DFT results

Within HSE06//r²SCAN+rVV10, amorphous InGaZnO4 with 6.9 OH per nm² (remark: one small patch, and a learned potential made the glass; the surface is metastable, as it has a lower form; a thin slab's edges, which may be those of its other face) is found to have a VBM energy with respect to the vacuum level of -6.69 eV and a conduction band edge energy on the absolute vacuum scale of -3.65 eV.
Within r²SCAN+rVV10//rev-vdW-DF2, Rh(acac)(cod) adsorbed on Rh(111) precovered with 5.7 NH per nm² (1.57 nm² cell, acac: acetylacetonate, cod: 1,5-cyclooctadiene) (remark: the same calculation in rev-vdW-DF2 missed its lab check on clean surfaces; the slab's lower magnetic state isn't used) is found to have a chemisorption or physisorption energy (negative if bound) of -1.57 eV.
Within HSE06 on r²SCAN geometries, an In atom (bonded to 5 O; 2.78 Å from the defect) at an O vacancy (charge +2; the missing O was bonded to 3 In and 1 Zn; nearest metals In at 2.1 Å, In at 2.4 Å, Zn at 2.5 Å, In at 2.8 Å and Zn at 3.1 Å) in amorphous 2:1:1 indium-gallium-zinc oxide (remark: such values missed their lab check, which had only other elements; a learned potential made the glass; includes a lasting rearrangement of the glass) is found to have a C_Q (e²qQ/h) of ¹¹⁵In of 243 MHz.
The reaction O-H* + Ru(chd)(CO)3 → O-Ru(CO)3(chd·H)* (Ru(chd)(CO)3 = tricarbonyl(1,3-cyclohexadiene)ruthenium) at a full inhibitor layer of butylphosphonic acid (bound by BuPO3H2 + OH* → PC4H10O3* + H2O; 3.4 per nm²), less one molecule per cell, on non-crystalline SiO2 with 4.1 surface OH groups per square nanometer (1.45 nm² cell, gas at 10 Pa) was studied in transition-state theory on ωB97M-V//r²SCAN+rVV10 (remark: not checked against measurements; one patch of a glass that a learned potential made; the slab has a lower form; with estimated vibrations), where its log10(k/s⁻¹) from the adsorbed state at 250 °C equals -12.9.